Simulation summary

Within scalar-relativistic r2SCAN, an isolated neutral He–Cd atom pair (lowest-lying state found, measured from the free-atom dissociation limit) (remark: not checked against measurements) is found to have an interatomic potential at 2.2 Å of 0.492 eV, an interatomic potential at 2.4 Å of 0.293 eV, an interatomic potential at 2.6 Å of 0.175 eV, an interatomic potential at 2.8 Å of 0.105 eV, an interatomic potential at 3 Å of 0.063 eV and an interatomic potential at 3.25 Å of 0.033 eV.
Within scalar-relativistic Hartree-Fock, an isolated neutral H–La atom pair (lowest-lying state found, measured from the free-atom dissociation limit) (remark: not checked against measurements) is found to have an interatomic potential at 0.05 Å of 10550.5 eV, an interatomic potential at 0.07 Å of 6581.3 eV, an interatomic potential at 0.1 Å of 3819.8 eV, an interatomic potential at 0.125 Å of 2654.4 eV, an interatomic potential at 0.15 Å of 1951.4 eV and an interatomic potential at 0.2 Å of 1169.1 eV.
an isolated neutral Be–Tl atom pair (lowest-lying state found, measured from the free-atom dissociation limit) was studied in scalar-relativistic ωB97M-V (remark: not checked against measurements; lacks spin-orbit coupling, which matters here), where its interatomic potential at 0.7 Å equals 197.9 eV, its interatomic potential at 0.8 Å equals 122.1 eV, its interatomic potential at 0.9 Å equals 77.09 eV, its interatomic potential at 1 Å equals 49.97 eV, its interatomic potential at 1.1 Å equals 33.17 eV and its interatomic potential at 1.2 Å equals 22.39 eV.
Within scalar-relativistic CCSD(T), a pair of neutral Cd atoms in vacuum (lowest-lying state found, measured from the free-atom dissociation limit) (remark: not checked against measurements) is found to have an interatomic potential at 1.8 Å of 9.982 eV, an interatomic potential at 2 Å of 4.574 eV, an interatomic potential at 2.2 Å of 2.134 eV, an interatomic potential at 2.4 Å of 1.004 eV, an interatomic potential at 2.6 Å of 0.469 eV and an interatomic potential at 2.8 Å of 0.211 eV.
an isolated neutral Ge–As atom pair (lowest-lying state found, measured from the free-atom dissociation limit) was studied in scalar-relativistic Hartree-Fock (remark: not checked against measurements), where its interatomic potential at 0.25 Å equals 10711.1 eV, its interatomic potential at 0.3 Å equals 7019.1 eV, its interatomic potential at 0.35 Å equals 4635.4 eV, its interatomic potential at 0.4 Å equals 3204.6 eV, its interatomic potential at 0.45 Å equals 2309.6 eV and its interatomic potential at 0.5 Å equals 1682.1 eV.
Within scalar-relativistic LDA, a pair of neutral Bi atoms in vacuum (lowest-lying state found, measured from the free-atom dissociation limit) (remark: not checked against measurements) is found to have an interatomic potential at 1 Å of 460.3 eV and an interatomic potential at 1.1 Å of 293.7 eV.
Within scalar-relativistic LDA, an isolated neutral Cl–Pt atom pair (lowest-lying state found, measured from the free-atom dissociation limit) (remark: not checked against measurements; lacks spin-orbit coupling, which matters here) is found to have an interatomic potential at 1.6 Å of 1.964 eV, an interatomic potential at 1.8 Å of -3.005 eV and an interatomic potential at 2 Å of -4.429 eV.
Within scalar-relativistic r2SCAN, an isolated pair of neutral Co and Xe atoms (lowest electronic state found, relative to the separate atoms) (remark: not checked against measurements) is found to have an interatomic potential at 0.7 Å of 681.1 eV, an interatomic potential at 0.8 Å of 418.7 eV and an interatomic potential at 0.9 Å of 257.3 eV.
Within scalar-relativistic CCSD(T), an isolated neutral Hg–Tl atom pair (lowest-lying state found, measured from the free-atom dissociation limit) (remark: not checked against measurements; lacks spin-orbit coupling, which matters here) is found to have an interatomic potential at 2 Å of 5.988 eV, an interatomic potential at 2.2 Å of 2.389 eV, an interatomic potential at 2.4 Å of 0.842 eV, an interatomic potential at 2.6 Å of 0.192 eV and an interatomic potential at 2.8 Å of -0.066 eV.
an isolated neutral K–Nb atom pair (lowest-lying state found, measured from the free-atom dissociation limit) was studied in scalar-relativistic PBE0 (remark: not checked against measurements), where its interatomic potential at 0.25 Å equals 8362.9 eV, its interatomic potential at 0.3 Å equals 5518.7 eV, its interatomic potential at 0.35 Å equals 3848.6 eV, its interatomic potential at 0.4 Å equals 2672.3 eV, its interatomic potential at 0.45 Å equals 1904.3 eV and its interatomic potential at 0.5 Å equals 1402.3 eV.
Within scalar-relativistic CCSD(T), an isolated pair of neutral Br and Sb atoms (lowest electronic state found, relative to the separate atoms) (remark: not checked against measurements) is found to have an interatomic potential at 1 Å of 213.5 eV, an interatomic potential at 1.1 Å of 139.7 eV, an interatomic potential at 1.2 Å of 93.43 eV, an interatomic potential at 1.3 Å of 62.93 eV, an interatomic potential at 1.4 Å of 42.12 eV and an interatomic potential at 1.5 Å of 27.67 eV.
Within scalar-relativistic r2SCAN, an isolated neutral Nb–Re atom pair (lowest-lying state found, measured from the free-atom dissociation limit) (remark: not checked against measurements) is found to have an interatomic potential at 0.8 Å of 621.8 eV, an interatomic potential at 0.9 Å of 367.5 eV and an interatomic potential at 1 Å of 218.0 eV.
an isolated neutral He–Ga atom pair (lowest-lying state found, measured from the free-atom dissociation limit) was studied in scalar-relativistic LDA (remark: not checked against measurements), where its interatomic potential at 1.3 Å equals 3.493 eV, its interatomic potential at 1.4 Å equals 2.370 eV, its interatomic potential at 1.5 Å equals 1.621 eV, its interatomic potential at 1.6 Å equals 1.109 eV, its interatomic potential at 1.8 Å equals 0.504 eV and its interatomic potential at 2 Å equals 0.205 eV.
Within scalar-relativistic ωB97M-V, an isolated neutral Tc–Ag atom pair (lowest-lying state found, measured from the free-atom dissociation limit) (remark: not checked against measurements) is found to have an interatomic potential at 0.35 Å of 8096.0 eV, an interatomic potential at 0.4 Å of 5553.8 eV, an interatomic potential at 0.45 Å of 3948.1 eV, an interatomic potential at 0.5 Å of 2906.1 eV, an interatomic potential at 0.6 Å of 1663.8 eV and an interatomic potential at 0.7 Å of 971.7 eV.
Within scalar-relativistic PBE0, an isolated pair of neutral Ar and K atoms (lowest electronic state found, relative to the separate atoms) (remark: not checked against measurements) is found to have an interatomic potential at 0.15 Å of 11826.8 eV, an interatomic potential at 0.2 Å of 6797.3 eV, an interatomic potential at 0.25 Å of 4355.3 eV, an interatomic potential at 0.3 Å of 2969.9 eV, an interatomic potential at 0.35 Å of 2044.2 eV and an interatomic potential at 0.4 Å of 1454.7 eV.
Within scalar-relativistic ωB97M-V, an isolated neutral H–Au atom pair (lowest-lying state found, measured from the free-atom dissociation limit) (remark: not checked against measurements) is found to have an interatomic potential at 0.7 Å of 39.19 eV, an interatomic potential at 0.8 Å of 21.22 eV, an interatomic potential at 0.9 Å of 10.83 eV, an interatomic potential at 1 Å of 4.697 eV, an interatomic potential at 1.1 Å of 1.062 eV and an interatomic potential at 1.2 Å of -1.054 eV.
an isolated neutral Kr–Ru atom pair (lowest-lying state found, measured from the free-atom dissociation limit) was studied in scalar-relativistic Hartree-Fock (remark: not checked against measurements), where its interatomic potential at 0.3 Å equals 9742.4 eV, its interatomic potential at 0.4 Å equals 4617.6 eV, its interatomic potential at 0.45 Å equals 3307.4 eV, its interatomic potential at 0.5 Å equals 2355.4 eV, its interatomic potential at 0.6 Å equals 1290.8 eV and its interatomic potential at 0.7 Å equals 772.0 eV.
an isolated neutral Be–Tc atom pair (lowest-lying state found, measured from the free-atom dissociation limit) was studied in scalar-relativistic Hartree-Fock (remark: not checked against measurements), where its interatomic potential at 1.4 Å equals 6.527 eV, its interatomic potential at 1.5 Å equals 4.638 eV, its interatomic potential at 1.6 Å equals 3.356 eV, its interatomic potential at 1.8 Å equals 1.852 eV and its interatomic potential at 2 Å equals 0.873 eV.
Within scalar-relativistic Hartree-Fock, an isolated neutral Na–P atom pair (lowest-lying state found, measured from the free-atom dissociation limit) (remark: not checked against measurements) is found to have an interatomic potential at 2.4 Å of -0.080 eV.
Within scalar-relativistic Hartree-Fock, an isolated neutral O–Au atom pair (lowest-lying state found, measured from the free-atom dissociation limit) (remark: not checked against measurements) is found to have an interatomic potential at 0.5 Å of 964.7 eV, an interatomic potential at 0.6 Å of 526.5 eV, an interatomic potential at 0.7 Å of 296.6 eV, an interatomic potential at 0.8 Å of 173.8 eV, an interatomic potential at 0.9 Å of 104.9 eV and an interatomic potential at 1 Å of 63.95 eV.
Within scalar-relativistic r2SCAN, an isolated pair of neutral B and Sr atoms (lowest electronic state found, relative to the separate atoms) (remark: not checked against measurements) is found to have an interatomic potential at 0.4 Å of 826.4 eV, an interatomic potential at 0.45 Å of 600.6 eV, an interatomic potential at 0.5 Å of 447.1 eV, an interatomic potential at 0.6 Å of 265.0 eV, an interatomic potential at 0.7 Å of 167.0 eV and an interatomic potential at 0.8 Å of 106.8 eV.
Within scalar-relativistic PBE0, an isolated neutral Cu–Os atom pair (lowest-lying state found, measured from the free-atom dissociation limit) (remark: not checked against measurements) is found to have an interatomic potential at 0.8 Å of 426.3 eV and an interatomic potential at 0.9 Å of 251.0 eV.
Within scalar-relativistic CCSD(T), an isolated pair of neutral Ar and Nb atoms (lowest electronic state found, relative to the separate atoms) (remark: not checked against measurements) is found to have an interatomic potential at 1.4 Å of 27.21 eV, an interatomic potential at 1.5 Å of 18.70 eV, an interatomic potential at 1.6 Å of 12.83 eV, an interatomic potential at 1.8 Å of 5.854 eV, an interatomic potential at 2 Å of 2.425 eV and an interatomic potential at 2.2 Å of 0.909 eV.
an isolated neutral He–Ta atom pair (lowest-lying state found, measured from the free-atom dissociation limit) was studied in scalar-relativistic Hartree-Fock (remark: not checked against measurements), where its interatomic potential at 0.1 Å equals 9051.2 eV, its interatomic potential at 0.125 Å equals 6194.7 eV, its interatomic potential at 0.15 Å equals 4436.0 eV, its interatomic potential at 0.2 Å equals 2462.1 eV, its interatomic potential at 0.25 Å equals 1488.9 eV and its interatomic potential at 0.3 Å equals 968.4 eV.
Within scalar-relativistic MP2, an isolated neutral Sn–I atom pair (lowest-lying state found, measured from the free-atom dissociation limit) (remark: not checked against measurements; less sure, as one determinant describes the pair poorly) is found to have an interatomic potential at 0.8 Å of 764.7 eV.
Within scalar-relativistic CCSD(T), an isolated neutral Ti–La atom pair (lowest-lying state found, measured from the free-atom dissociation limit) (remark: not checked against measurements) is found to have an interatomic potential at 0.9 Å of 256.3 eV, an interatomic potential at 1 Å of 164.2 eV, an interatomic potential at 1.1 Å of 106.1 eV, an interatomic potential at 1.2 Å of 70.19 eV, an interatomic potential at 1.3 Å of 46.40 eV and an interatomic potential at 1.4 Å of 29.97 eV.
Within scalar-relativistic ωB97M-V, an isolated neutral Cu–Bi atom pair (lowest-lying state found, measured from the free-atom dissociation limit) (remark: not checked against measurements; lacks spin-orbit coupling, which matters here) is found to have an interatomic potential at 1.8 Å of 3.600 eV, an interatomic potential at 2 Å of 0.032 eV and an interatomic potential at 2.2 Å of -1.378 eV.
an isolated pair of neutral He and Fe atoms (lowest electronic state found, relative to the separate atoms) was studied in scalar-relativistic MP2 (remark: not checked against measurements), where its interatomic potential at 0.6 Å equals 68.83 eV, its interatomic potential at 0.7 Å equals 41.24 eV, its interatomic potential at 0.8 Å equals 25.20 eV, its interatomic potential at 0.9 Å equals 15.69 eV, its interatomic potential at 1 Å equals 9.834 eV and its interatomic potential at 1.1 Å equals 6.203 eV.
Within scalar-relativistic LDA, an isolated neutral Be–Al atom pair (lowest-lying state found, measured from the free-atom dissociation limit) (remark: not checked against measurements) is found to have an interatomic potential at 0.6 Å of 105.9 eV, an interatomic potential at 0.7 Å of 65.63 eV, an interatomic potential at 0.8 Å of 42.95 eV, an interatomic potential at 0.9 Å of 29.69 eV, an interatomic potential at 1 Å of 21.40 eV and an interatomic potential at 1.1 Å of 15.65 eV.
Within scalar-relativistic LDA, an isolated neutral F–S atom pair (lowest-lying state found, measured from the free-atom dissociation limit) (remark: not checked against measurements) is found to have an interatomic potential at 1.4 Å of -4.240 eV.
Within scalar-relativistic Hartree-Fock, an isolated neutral K–Ba atom pair (lowest-lying state found, measured from the free-atom dissociation limit) (remark: not checked against measurements) is found to have an interatomic potential at 2 Å of 10.40 eV, an interatomic potential at 2.2 Å of 6.300 eV, an interatomic potential at 2.4 Å of 3.969 eV, an interatomic potential at 2.6 Å of 2.629 eV, an interatomic potential at 2.8 Å of 1.820 eV and an interatomic potential at 3 Å of 1.295 eV.
an isolated neutral C–Br atom pair (lowest-lying state found, measured from the free-atom dissociation limit) was studied in scalar-relativistic PBE0 (remark: not checked against measurements), where its interatomic potential at 0.4 Å equals 875.0 eV, its interatomic potential at 0.45 Å equals 629.2 eV, its interatomic potential at 0.5 Å equals 463.3 eV, its interatomic potential at 0.6 Å equals 268.0 eV, its interatomic potential at 0.7 Å equals 165.3 eV and its interatomic potential at 0.8 Å equals 103.6 eV.